Computed values

ωB97X-D3(BJ) run on gaseous BCl2(OtBu), name: (tert-butoxy)dichloroborane finished: Hirshfeld partial charge on boron = 0.21 e, per-atom Cl Hirshfeld charge = -0.08 e, OtBu Hirshfeld charge = -0.02 e